Within PBEsol+D3(BJ), ordered GaTe0.5Se0.5 [P3m1] is found to have an energy of formation of -0.37 eV per atom. Within r²SCAN, HfMoN2 [P-6] (remark: doubtful: it includes the strain energy of another functional's geometry) is found to have an energy of formation of -1.24 eV per atom. Within rev-vdW-DF2, Hf3SSe2Te3 [Cm] (remark: doubtful: it includes the strain energy of another functional's geometry) is found to have an energy of formation of -1.13 eV per atom. A 2D form of CdSn5O6 [Pmm2] (1 layer) was studied in r²SCAN (remark: doubtful: it includes the strain energy of another functional's geometry), where its energy of formation equals -1.23 eV per atom. Within PET-OMat-S (machine-learned potential), a 2D form of 4H-niobium(IV) selenide (1 layer) (remark: doubtful: it includes the strain energy of another functional's geometry) is found to have an energy of formation of -0.84 eV per atom. Within PET-OMAD-S (machine-learned potential), trigonal barium silicide [P-3m1] is found to have an energy of formation of -0.41 eV per atom. Measurements on BaSi2 (Pnma) find a formation enthalpy of -36.6 kcal/mol (298 K). Within GGA-PBE, Sc3CuS3Te2 [P-62m] is found to have an energy of formation of -1.03 eV per atom. Within GGA-PBE, AlTaO4 [C2/m] is found to have an energy of formation of -2.95 eV per atom. Within r²SCAN+rVV10, NbVO5 [Cm] is found to have an energy of formation of -2.68 eV per atom. Within SevenNet-0 (machine-learned potential), Na4SnO3 [Cc] is found to have an energy of formation of -1.42 eV per atom. Within PET-OMAD-S (machine-learned potential), VAuZn2 [P4/mmm] is found to have an energy of formation of -0.07 eV per atom. D019 Mg3Al was studied in r²SCAN, where its energy of formation equals 0.01 eV per atom. Within r²SCAN+rVV10, 4H-CdI2 [P63mc] (remark: doubtful: it includes the strain energy of another functional's geometry) is found to have an energy of formation of -0.96 eV per atom. Measurements on CdI2 (hexagonal) find a formation enthalpy of -203.3 kJ/mol (298 K). rhombohedral boron nitride was studied in PET-OMat-S (machine-learned potential) (remark: doubtful: it includes the strain energy of another functional's geometry), where its energy of formation equals -1.32 eV per atom. As measured, BN (R3m) has a formation enthalpy of -247.6 kJ/mol, or -1.283 eV/atom (r-BN (rhombohedral), 298 K, derived from measured w-BN to r-BN transformation enthalpy, transformation enthalpy calorimetry). Within TPSS, ordered CoGe0.5Si0.5 [P2_1] (remark: doubtful: it includes the strain energy of another functional's geometry) is found to have an energy of formation of -0.44 eV per atom. Within MACE-MPA-0 (machine-learned potential), ordered NaMgSb0.25P0.75 [Cm] is found to have an energy of formation of -0.41 eV per atom.